Calculations on Nb4Ti (space group I4/m) (lattice parameters set to TiMo4 values) with r2SCAN yield a ⟨d_NN⟩ of 2.695 Å and an average of the 8 shortest interatomic distances from the Nb site of 2.722 Å.
With HSE06, we obtain for sodium niobium oxide (space group P4mm) (under +1.8% shear between [001] and [110]) a ⟨d_NN⟩ of 1.997 Å, a d_min(O–first shell) of 1.824 Å and a longest O–X distance (X = first-shell neighbor) of 2.012 Å.
With PBEsol, we obtain for Co2CuIn2 (space group I4/mmm) (uniaxial strain ∥ [100]: +2.4%, transverse dimensions constant) a ⟨d_NN⟩ of 2.626 Å, a d_min(Co–first shell) of 2.440 Å and a longest Co–X distance (X = first-shell neighbor) of 3.054 Å.
With PBEsol, we obtain for rutile VO2 (space group P42/mnm) (spins up-up-down-down) a ⟨d_NN⟩ of 1.907 Å.
Calculations on AsGa2O7PSr (space group R3) (lattice parameters set to CaGa2AsPO7 values) with HSE06 yield a ⟨d_NN⟩ of 1.773 Å and an average of the 6 shortest interatomic distances from the Sr site of 2.532 Å.
With r2SCAN, we obtain for CSi9Sn4 (space group Cm) (uniaxial strain ∥ [001]: +1.6%, transverse dimensions constant) a ⟨d_NN⟩ of 2.314 Å, a d_min(C–first shell) of 1.941 Å and a longest C–X distance (X = first-shell neighbor) of 2.183 Å.
With r2SCAN, we obtain for Ag3BiGa2Se6 (space group C2/m) (lattice parameters set to Ag3InGa2Se6 values) a ⟨d_NN⟩ of 2.669 Å and an average of the 6 shortest interatomic distances from the Bi site of 2.878 Å.
With r2SCAN, we obtain for Bi5Ir2O12 (space group C2/m) (under +1.5% shear between [001] and [010]) a ⟨d_NN⟩ of 2.169 Å, a d_min(O–first shell) of 1.977 Å and a longest O–X distance (X = first-shell neighbor) of 2.466 Å.
Calculations on AgBr12Sb2 (space group P-1) with r²SCAN+D3(BJ) yield a ⟨d_NN⟩ of 2.566 Å, a lattice parameter a of 6.759 Å, a lattice constant b of 7.041 Å, a length of lattice vector c of 11.25 Å and a mean first-shell distance ⟨R⟩ for the Br site of 2.648 Å.
Calculations on CoP2Ru (space group P21/m) (uniaxial strain ∥ [010]: +1%, transverse dimensions constant) with r2SCAN yield a ⟨d_NN⟩ of 2.264 Å, a d_min(Co–first shell) of 2.231 Å and a longest Co–X distance (X = first-shell neighbor) of 2.925 Å.
With PBEsol, we obtain for CoFe3MnNi (space group P4mm) (biaxially strained by +1.6% in the (001) plane, cell otherwise fixed) a ⟨d_NN⟩ of 2.441 Å, a d_min(Mn–first shell) of 2.424 Å and a longest Mn–X distance (X = first-shell neighbor) of 2.456 Å.
With PBEsol, we obtain for RhCo6Pt (space group P4/mmm) (-4.5% biaxial strain in the (100) plane, other dimensions held) a ⟨d_NN⟩ of 2.421 Å, a d_min(Rh–first shell) of 2.411 Å and a longest Rh–X distance (X = first-shell neighbor) of 2.489 Å.
With r²SCAN+D3(BJ), we obtain for Pt5SSe8Te (space group P3m1) (biaxially strained by +2.25% in the (0001) plane, cell otherwise fixed) a ⟨d_NN⟩ of 2.540 Å, a d_min(Pt–first shell) of 2.477 Å and a longest Pt–X distance (X = first-shell neighbor) of 2.633 Å.
Calculations on C4Ta3Zr (space group C2/m) (uniaxial strain ∥ [100]: +1.6%, transverse dimensions constant) with r2SCAN yield a ⟨d_NN⟩ of 2.243 Å, a d_min(Zr–first shell) of 2.311 Å and a longest Zr–X distance (X = first-shell neighbor) of 2.324 Å.
With rev-vdW-DF2, we obtain for Se6Ti2V (space group C2/m) (lattice parameters set to Mo2VSe6 values) a ⟨d_NN⟩ of 2.501 Å and an average of the 8 shortest interatomic distances from the Ti site of 2.719 Å.
With PBEsol, we obtain for CrF6V (space group R-3) (lattice parameters set to CrMoF6 values) a ⟨d_NN⟩ of 1.930 Å and an average of the 6 shortest interatomic distances from the V site of 1.933 Å.
With PBEsol, we obtain for CoRh5 (space group P2/m) (120° spin-spiral state) a ⟨d_NN⟩ of 2.609 Å.
Calculations on Cr3Si-type PtV3 (uniaxial strain ∥ [111]: -3%, transverse dimensions constant) with r2SCAN yield a ⟨d_NN⟩ of 2.437 Å, a d_min(Pt–first shell) of 2.635 Å and a longest Pt–X distance (X = first-shell neighbor) of 2.665 Å.
With r2SCAN, we obtain for CrN5W3Zr (space group R3m) (lattice parameters set to ZrNb3CrN5 values) a ⟨d_NN⟩ of 2.108 Å and an average of the 6 shortest interatomic distances from the W site of 2.213 Å.
Calculations on mercury(II) chloride (space group Cmc21) (lattice parameters set to HgBr2 values) with r²SCAN+D3(BJ) yield a ⟨d_NN⟩ of 2.342 Å and a mean first-shell distance ⟨R⟩ for the Cl site of 2.342 Å.
With HSE06+D3, we obtain for Ti4SnS10 (space group C2/m) (+3.6% biaxial strain in the (001) plane, other dimensions held) a ⟨d_NN⟩ of 2.410 Å, a d_min(Ti–first shell) of 2.349 Å and a longest Ti–X distance (X = first-shell neighbor) of 2.532 Å.
With r2SCAN, we obtain for Fe2Pd7 (space group P-62m) (lattice parameters set to Fe2Ni7 values) a ⟨d_NN⟩ of 2.382 Å and a mean first-shell distance ⟨R⟩ for the Pd site of 2.506 Å.
With HSE06, we obtain for zinc silicon phosphide (space group Pna21) (uniaxial strain ∥ [100]: +1.5%, transverse dimensions constant) a ⟨d_NN⟩ of 2.281 Å, a d_min(Si–first shell) of 2.241 Å and a longest Si–X distance (X = first-shell neighbor) of 2.270 Å.
Calculations on GeSi5Sn4 (space group R3m) (biaxially strained by +1% in the (10-10) plane, cell otherwise fixed) with r2SCAN yield a ⟨d_NN⟩ of 2.465 Å, a d_min(Sn–first shell) of 2.590 Å and a longest Sn–X distance (X = first-shell neighbor) of 2.862 Å.
Calculations on Co3PtSe4S4 (space group C2/m) (on the lattice of Co3NiSe4S4) with r²SCAN+rVV10 yield a ⟨d_NN⟩ of 2.276 Å and an average of the 6 shortest interatomic distances from the Pt site of 2.388 Å.
With r2SCAN, we obtain for CdNbPt2 (space group P4/mmm) (lattice parameters set to MgNbPt2 values) a ⟨d_NN⟩ of 2.772 Å and an average of the 12 shortest interatomic distances from the Cd site of 2.841 Å.
With r2SCAN, we obtain for NbAu2Zn (space group Fm-3m) (on the lattice of NbRh2Zn) a ⟨d_NN⟩ of 2.671 Å and an average of the 8 shortest interatomic distances from the Au site of 2.671 Å.
With HSE06, we obtain for Si5Ge4Sn (space group Imm2) (+2.4% uniaxial strain along [001], other dimensions held) a ⟨d_NN⟩ of 2.440 Å, a d_min(Si–first shell) of 2.398 Å and a longest Si–X distance (X = first-shell neighbor) of 2.568 Å.
With r2SCAN, we obtain for GeSi5 (space group P3m1) (uniaxial strain ∥ [11-20]: +2.4%, transverse dimensions constant) a ⟨d_NN⟩ of 2.375 Å, a d_min(Si–first shell) of 2.369 Å and a longest Si–X distance (X = first-shell neighbor) of 2.424 Å.
Calculations on Ba6Ni5O15 (space group R32) (+2% biaxial strain in the (10-10) plane, other dimensions held) with r2SCAN yield a ⟨d_NN⟩ of 2.056 Å, a d_min(Ni–first shell) of 1.847 Å and a longest Ni–X distance (X = first-shell neighbor) of 2.177 Å.
Calculations on H2KO3PSe (space group Cm) (under +3.6% shear between [100] and [010]) with r2SCAN yield a ⟨d_NN⟩ of 1.516 Å, a d_min(P–first shell) of 1.527 Å and a longest P–X distance (X = first-shell neighbor) of 1.585 Å.
Calculations on YLuC3N6 (space group Cm) (on the lattice of YScC3N6) with r2SCAN yield a ⟨d_NN⟩ of 1.411 Å and an average of the 7 shortest interatomic distances from the Lu site of 2.350 Å.